DFT results

formula & symmetry & case & functional & remark & result \\
\hline
CaMgAu4In2 & R-3m & (11-20) surface, 4.8 Å film & r2SCAN & doubtful & vacuum work function 3.72 eV \\
CoSc$_{5}$(100) surface & C2/m, #12 & 20.3 Å thick film & r2SCAN & - & vacuum work function 3.17 eV \\
Al$_{2}$C$_{2}$MnMo$_{3}$ & P3m1, #156 & - & PBEsol & without LO-TO splitting & highest phonon wavenumber at q = 0 (without LO–TO splitting) 683 cm-1 \\
AlIn$_{3}$PSb$_{3}$ & Pmm2, #25 & neutral native phosphorus interstitial (P$_\text{i}$), 32 atoms/cell & LDA & doubtful & M$_{tot}$ per cell 0.309 Bohr magnetons; largest single-site spin moment (m$_{max}$) 0.139 Bohr magnetons \\